DFT results

ZnAl2Se2S2 (C2) was studied in hybrid DFT (HSE06), where its calculated bandgap equals 3.50 eV.

Within hybrid DFT (HSE06), Rb₂TiW₃O₁₂ (C2) is found to have a calculated bandgap of 4.30 eV.